Simulation summary

RPBE gives MoSi2 (P6_222) (C40 structure, (0001)[-12-10] shear, all other stress components relaxed) (remark: not checked against measurements; treated as a metal, though r2SCAN gives it a small gap) an engineering shear strain γ_m corresponding to the stress maximum of 20.1 %.
RPBE predicts that Ti2AlC (P6_3/mmc) (MAX phase, (10-10)[-12-10] shear, other stresses relaxed) (remark: not checked against measurements) has an engineering shear strain γ_m corresponding to the stress maximum of 21 %.
DFT-PBEsol predicts that GaN (F-43m) ((111)[1-10] shear loading, all other σ_ij = 0) (remark: not checked against measurements) has an engineering shear strain γ_m corresponding to the stress maximum of 35 %.
RPBE predicts that CoAl (Pm-3m) ((123)[11-1] shear loading, all other σ_ij = 0) (remark: not checked against measurements) has an engineering shear strain γ_m corresponding to the stress maximum of 24.5 %.
RPBE predicts that AlSb (F-43m) ((111)[-1-12] shear loading, all other σ_ij = 0) (remark: not checked against measurements) has an engineering shear strain γ_m corresponding to the stress maximum of 28 %.
RPBE predicts that Pd2Al3 (P-3m1) (D513 structure, in shear on (11-20) along [0001], other stresses relaxed) (remark: not checked against measurements; the indices depend on the axes' setting, which may be turned 180° about c from the usual one) has an engineering shear strain γ_m corresponding to the stress maximum of 16.4 %.
RPBE gives VSi2 (P6_222) (C40 structure, (0001)[-12-10] shear, all other stress components relaxed) (remark: not checked against measurements) an engineering shear strain γ_m corresponding to the stress maximum of 20 %.
DFT-PBEsol gives AlAs (F-43m) ((110)[001] shear loading, all other σ_ij = 0) (remark: not checked against measurements; the crystal gives way abruptly) an engineering shear strain γ_m corresponding to the stress maximum of 26.7 %.
DFT-r2SCAN gives W5Si3 (I4/mcm) (structure type W5Si3, shear plane (110), shear direction [001], other σ_ij = 0) (remark: not checked against measurements) an engineering shear strain γ_m corresponding to the stress maximum of 25.5 %.
DFT-r2SCAN predicts that CoFe (Pm-3m) ((110)[001] shear loading, all other σ_ij = 0) (remark: not checked against measurements; in PBEsol an instability sets in before the peak) has an engineering shear strain γ_m corresponding to the stress maximum of 24.5 %.
RPBE gives Mo5Si3 (I4/mcm) (structure type W5Si3, shear plane (010), shear direction [001], other σ_ij = 0) (remark: not checked against measurements) an engineering shear strain γ_m corresponding to the stress maximum of 24.5 %.